DFT results

Calculations on a (11-20) film of TaTiSi2 (about 7 Å thick ({110} on the underlying cubic axes)) with vdW-DF-cx yield an electronic DOS in a window of about ±0.2 eV centered on the Fermi energy of 0.770 states/eV per atom.